{"formula": "zeta phase FeZn₁₃", "case": "under biaxial strain of +1.5% in the (001) plane", "xc": "r²SCAN", "longest Fe bond length in the first coordination shell [angstrom]": 2.580}
{"formula": "MnZnO₂", "sg": "P3m1, No. 156", "case": "(0001)-layered antiferromagnetic order", "xc": "GGA-PBE", "magnetic moment [μB per atom]": 0.00}